Calculated properties

a single Cu adatom on one layer of pseudomorphic Zn on Cu(100) by transition-state theory on PBEsol with r2SCAN+rVV10's prefactor (remark: not checked against measurements; the added element's arrangement is assumed) => single-path hopping rate in the most favorable direction at 25 °C 2.8e+09 s⁻¹, single-path hopping rate in the most favorable direction at 100 °C 1.2e+10 s⁻¹, single-path hopping rate in the most favorable direction at 250 °C 5.9e+10 s⁻¹, single-path hopping rate in the most favorable direction at 400 °C 1.5e+11 s⁻¹